r2SCAN-D4//ωB97X-D3(BJ) gives the gas-phase ligand exchange SiH3F + BH3 → SiH4 + BH2F (remark: not checked against measurements) an enthalpy of activation at 298 K (singlet pathway, from separated reactants) of 33.7 kJ mol⁻¹.
PW6B95-D3(BJ)//ωB97X-D3(BJ) gives the gas-phase proton-transfer reaction MoO2BrI + HI → MoO2I2 + HBr (remark: the same calculation in ωB97M-V missed its lab check on activation energies) an enthalpy of activation at 298 K (singlet pathway, from separated reactants) of 49.6 kJ mol⁻¹.
ωB97M-V//ωB97X-D3(BJ) gives the gas-phase proton-transfer reaction SiCl(CH3)3 + CH3SH → Si(CH3)3(SCH3) + HCl (remark: this method missed its lab check on activation energies) an enthalpy of activation at 298 K (singlet pathway, from separated reactants) of 136.5 kJ mol⁻¹.
PBE0-D3(BJ)//ωB97X-D3(BJ) gives gas-phase abstraction from MoBr4 by SiCl3 to form MoBr3 and SiBrCl3 (remark: the same calculation in ωB97M-V missed its lab check on activation energies) a H(TS) − H(separated reactants) at 298 K on the quartet path of -24.0 kJ mol⁻¹.